Calculated properties

When the gas-phase reaction CH3CH2OH + Si(NH2)4 → NH3 + Si(NH2)3(OCH2CH3) (second reactant: a molecular model of an amino group; surface modeled: silicon nitride) is calculated with PW6B95-D3(BJ)//ωB97X-D3(BJ) (remark: not checked against measurements), the activation enthalpy at 298 K relative to the separated reactants on the singlet surface is 63.4 kJ/mol.

We ran r²SCAN on r²SCAN+rVV10 geometries on the reaction Si-C + CH3OH → Si-OCH3 + H-C of one molecule with one Si-C bond in hydrogenated amorphous silicon carbonitride (a-SiCN:H, 39 at.% H, Si36N22C28H54 cell) (scission of one 1.96 Å bond chosen for its low-lying transition state, with 1 N and 3 C around the attacked silicon and 1 H and 3 Si around the leaving carbon, whose other bonds lie 102°, 111° and 121° from it) (remark: not checked against measurements; the glass is a bond-switching model) and found that its energy of the pre-reaction complex relative to the gas-phase molecule and the bare glass is 0.10 eV.

When Mg (space group Im-3m) ((001) top surface, current in that plane and perpendicular to [100], single crystal with fully diffuse surfaces) is calculated with r²SCAN + a Boltzmann size-effect model (remark: the phonons aren't converged; the lattice has imaginary phonons at 295 K in one or more functionals), the 295 K resistivity of a 5 nm-thick film is 13.5 μΩ cm, the 295 K resistivity of a 10 nm-thick film is 10.3 μΩ cm and the 295 K resistivity of a 20 nm-thick film is 8.32 μΩ cm.

When BaGe2Ru2 (space group Fddd, no. 70) (r2SCAN-relaxed structure, a < b < c) is calculated with HSE06, the areal ballistic conductance for transport normal to the (001) plane is 0.0449 ×10¹⁵ S/m², the areal ballistic conductance for transport normal to the (100) plane is 0.0842 ×10¹⁵ S/m², the areal ballistic conductance for transport normal to the (010) plane is 0.103 ×10¹⁵ S/m², the areal ballistic conductance for transport normal to the (110) plane is 0.0866 ×10¹⁵ S/m², the areal ballistic conductance for transport normal to the (101) plane is 0.0782 ×10¹⁵ S/m² and the areal ballistic conductance for transport normal to the (011) plane is 0.0867 ×10¹⁵ S/m².

When the gas-phase ligand exchange Cu(P(CH3)3)(acac) + AlH3 → CuH(P(CH3)3) + AlH2(acac) (acac: acetylacetonate) is calculated with ωB97X-D3(BJ), the new Cu–H bond length in the first product is 1.54 Å, the Mayer bond index for the Cu-H bond formed in the first product is 0.95, the Hirshfeld stockholder charge on the first product's copper atom is 0.06 e, the length of the newly formed Al–O bond in the second product is 1.84 Å, the second-product Mayer bond order for the newly created Al–O bond is 1.38 and the partial atomic charge of aluminum in the second product (Hirshfeld method) is 0.41 e.

When one NO molecule in OSG (SiCOH) with a Si-CH2-Si to Si-O-Si ratio of 1:3 (Si32C16O48H32 cell) (at one cell's bottleneck, in a ring of 10 Si, 3 C and 7 O atoms, centred 1.62 Å from the nearest atom of the undisturbed glass, closest contact O to H 2.10 Å, at the transition state) is calculated with r²SCAN+rVV10 (remark: the glass is a bond-switching model; the search can miss sites where the gas takes an electron or reacts), the harmonic vibrational frequency of the guest's highest mode with the glass atoms frozen is 1940 cm^-1, the harmonic wavenumber ν̃ of the 2nd highest guest mode in a rigid glass matrix is 290 cm^-1, the 3rd highest harmonic frequency of the guest (host atoms fixed) is 240 cm^-1, the harmonic vibrational frequency of the guest's 4th highest mode with the glass atoms frozen is 150 cm^-1 and the harmonic vibrational frequency of the guest's 5th highest mode with the glass atoms frozen is 140 cm^-1.

When Al-N cleavage by H3PO4(aq) in a model of AlN in alkali (cluster: [Al(OH)3-NH2]⁻) (explicit solvation by 3 further H2O, 1 mol dm⁻³ etchant, mechanism in which the metal first coordinates the new ligand) is calculated with LC-ωPBE-D3(BJ)/SMD//B3LYP-D4 (remark: this method missed its lab check; the change with temperature is unreliable; the metal has fewer neighbors than in many solids, so may react far more easily than its film; the metal may hold too few waters; ωB97M-V's barriers on metals are below measured ones), the per-bond log10 TST rate (rate in s⁻¹) for 1 M etchant at T = 80 °C is 9.3 and the per-bond log10 TST rate (rate in s⁻¹) for 1 M etchant at T = 160 °C is 10.2.

When an H atom (neighbours In at 1.86 Å (which has 5 O), In at 2.21 Å (4 O); nearest O at 2.59 and 2.79 Å) at an O vacancy holding one H (charge +1; as H on metal; the missing O was bonded to 4 In; nearest metals In at 2.1 Å, In at 2.2 Å, In at 2.8 Å, Zn at 3.2 Å and In at 3.2 Å) in amorphous In-Zn mixed oxide with a molar In-to-Zn ratio of 1:1 is calculated with LAK on r²SCAN geometries (remark: such values missed their lab check, which had only other elements; a learned potential made the glass; includes a lasting rearrangement of the glass), the quadrupolar coupling C_Q(²H) is 0.036 MHz and the quadrupolar asymmetry parameter ηQ is 0.50.

When As_C in 4H-CSi (space group P63mc, no. 186) (4H polytype, C(h) site, q = +1, no phonon-carrier scattering, defect concentration 1×10²⁰ cm⁻³, directionally averaged) is calculated with r²SCAN + T-matrix and Boltzmann transport (remark: this method missed its lab check on dopants that give free carriers; the defect's scattering is probably a little low), the phononic thermal conductivity kph at 200 K is 309 W m-1 K-1, the phononic thermal conductivity kph at 400 K is 136 W m-1 K-1 and the phononic thermal conductivity kph at 600 K is 92.9 W m-1 K-1.

When an O atom (bonded to 3 In; 3.90 Å from the defect) at interstitial H (charge -1; as H on metal; nearest metals In at 1.7 Å, In at 2.0 Å, In at 3.0 Å, In at 3.1 Å and In at 3.1 Å) in In2O3 (amorphous) is calculated with r²SCAN (remark: not checked against measurements; a learned potential made the glass; usually not the lowest form at this charge; includes a lasting rearrangement of the glass; without the cell's charged background, about 0.2 eV higher per unit of positive charge; with the core hole its sign may differ), the O 1s BE shift (initial state only) vs. mean O BE of the defect-free film is -0.16 eV and the initial-state chemical shift of the O 1s XPS binding energy from the same atom's defect-free value is 0.04 eV.

We ran r²SCAN ΔSCF on r²SCAN+rVV10 geometries on a Mg atom (bonded to 10 C, and to O of the surface) of intact adsorbed Mg(EtCp)2 on low-cristobalite SiO2 (101) facet terminated by single silanols at 4.9/nm² (adsorbed at an areal density of 0.61/nm²) (remark: not checked against measurements) and found that its core-level Mg 2p3/2 binding-energy shift (relative to Mg bonded to 10 C in gaseous Mg(EtCp)2) is -0.29 eV, its initial-state part of the Mg 2p3/2 shift (relative to Mg bonded to 10 C in gaseous Mg(EtCp)2) is 0.16 eV and its final-state (screening) part of the Mg 2p3/2 shift (relative to Mg bonded to 10 C in gaseous Mg(EtCp)2) is -0.45 eV.

When a C atom (bonded to 2 H, C and Ru, and to Ru of the surface) of intact adsorbed (2,4-dimethylpentadienyl)(ethylcyclopentadienyl)ruthenium on (2×2)-O_hcp/Ru(0001) at θ_O = 0.25 (adsorbed at an areal density of 0.99/nm²) is calculated with r²SCAN ΔSCF on r²SCAN+rVV10 geometries (remark: its lab check passed, but had no case like this), the C 1s binding energy (referenced to the Fermi level, calibrated to one measured line) is 284.04 eV.

We ran RPBE//r²SCAN+rVV10 on the reaction 2 Bi (top layer) → Bi2(g) + a dimer vacancy (desorption of a group V dimer) at the two atoms of one dimer (bare Bi and bare Bi) on clean Ge(001)-2×1, with its top layer of Bi (2.56 nm² cell) (remark: not checked against measurements; for the first to leave a perfect terrace; its electronic state is in doubt; no saddle was found) and found that its activation energy Ea is 2.24 eV.

We ran r²SCAN on the 17 O atoms (those within 4 Å of the defect) at an O vacancy holding two H (charge 0; as two H on metals; the missing O was bonded to 2 In and 2 Zn; nearest metals Zn at 2.1 Å, In at 2.2 Å, Zn at 2.6 Å, In at 3.2 Å and Ga at 3.4 Å) in reduced-density amorphous InGaZnO4 (ρ = 5.24 g cm⁻³) (remark: not checked against measurements; a learned potential made the glass; includes a lasting rearrangement of the glass) and found that its average defect-induced change in the initial-state O 1s binding energy of the same atoms is 0.00 eV.

When the gas-phase reaction InMe2(OH) → InMe(OH) + Me is calculated with a collision-limit estimate on ωB97M-V//PBE0-D3(BJ) (remark: not checked against measurements), the log10 of an upper bound on the high-pressure rate constant in s⁻¹ at 200 °C is -10.9, the log10 of an upper bound on the high-pressure rate constant in s⁻¹ at 300 °C is -5.9 and the log10 of an upper bound on the high-pressure rate constant in s⁻¹ at 400 °C is -2.3.

We ran HISS on vacant O site in amorphous In–Zn oxide (In:Zn = 2:1) (site-averaged value) (remark: a learned potential made the glass; not checked against measurements; leaves out sites that trap nothing, so probably too deep for the whole film; some of its traps are shallow in r2SCAN, and may ionise in a larger cell) and found that its charge-state transition level (2+/0) under the CBM is -0.25 eV, its (+2/0) charge transition level below the conduction band minimum, after any downhill hop in each charge state is -0.35 eV and its trap depth of ε(+2/0) below the CBM, no hop between the two charge states is -0.06 eV.

When single Se vacancy in a freestanding 2H-MoSe2 monolayer is calculated with rev-vdW-DF2 (remark: not checked against measurements), the E^f[X^0] with μ_Se fixed at bulk elemental Se is 2.66 eV, the defect formation energy in the neutral charge state, Mo-rich limit is 1.74 eV and the defect formation energy in the neutral charge state, Se-rich limit is 2.66 eV.

When the reaction O-H* + HfCp2Cl2 → O-Hf(C5H5)Cl2* + CpH (HfCp2Cl2 = dichlorobis(cyclopentadienyl)hafnium) on β-Si3N4(0001) with 6.0 OH and 6.0 NH per nm² (1.50 nm² cell, gas at 10 Pa) is calculated with transition-state theory on optB88-vdW//r²SCAN+rVV10 (remark: r2SCAN+rVV10 missed its lab check on sticking probabilities; the slab has a lower form; with estimated vibrations), the log10 of the net rate per site in s⁻¹ at 150 °C, ignoring competing reactions is -9.6, the log10 of the net rate per site in s⁻¹ at 250 °C, ignoring competing reactions is -8.0, the log10 of the net rate per site in s⁻¹ at 350 °C, ignoring competing reactions is -6.8 and the log10 of the net rate per site in s⁻¹ at 450 °C, ignoring competing reactions is -6.0.

We ran HSE06 on N_O in amorphous Ga-Zn oxide (Ga:Zn = 1:1) (original O-site coordination: 1 Ga + 3 Zn at 1.83, 1.97, 2.07 and 2.31 Å, respectively) (remark: a learned potential made the glass; not checked against measurements, and a related check on crystals missed; one site in one model) and found that its energy of reaction of ½N2 with the oxygen vacancy of charge 0 to give a filled site of charge -1 (Fermi level at the bottom of the conduction band, negative if energetically favourable) is -0.19 eV and its energy of reaction of ½N2 with the oxygen vacancy of charge +2 to give a filled site of charge -1 (Fermi level at the bottom of the conduction band, negative if energetically favourable) is -2.15 eV.

We ran PBEsol on r²SCAN geometries on an extra La atom in amorphous AlN (charge +1, Fermi level at mid-gap, mean over cells' lowest sites) (remark: not checked against measurements; a learned potential made the glass; the glass settled further in some cells) and found that its solution energy referenced to bulk La is -0.61 eV and its solution energy (atomic La reference) is -5.35 eV.

When gaseous IO2⁺ (singlet, cation of: iodine dioxide) is calculated with ωB97X-D3(BJ), the Hirshfeld atomic charge of I is 1.15 e and the Hirshfeld charge on each O atom is -0.08 e.

When a Zn atom (bonded to 5 O at 1.97 to 2.31 Å) in a-InGaZnO (In:Ga:Zn = 2:3:1) (pristine structure from quench run 1) is calculated with HSE06 on r²SCAN geometries (remark: such values missed their lab check; a learned potential made the glass), the C_Q (e²qQ/h) of ⁶⁷Zn is -18.2 MHz.

When the first transition state in the aqueous cleavage of the Si-O bond of Si(CH2Cl)(OH)2-OSiH3 (a cluster model of a low-k film or a silane's monolayer) by H3PO4 (3 further explicit waters, etchant at 1 mol/L, associative path; at this point: Si-O forms) is calculated with ωB97M-V/SMD//B3LYP-D4, the Wiberg bond order (WBO) of the silicon–oxygen bond to the leaving group is 0.72, the intrinsic atomic orbital (IAO) charge on the Si center is 1.79 e, the IAO atomic charge on the departing O atom is -1.01 e and the forming-bond Si–O Wiberg index is 0.25.

When Zr(NMe2)4 adsorbed on hydroxylated α-Al2O3(0001), with 15.3 bridging OH per nm² (coverage 0.73 per nm², intact) is calculated with HSE06-D3//r²SCAN+rVV10 (remark: not checked against measurements), the ΔE_ads (negative means binding) is -1.63 eV.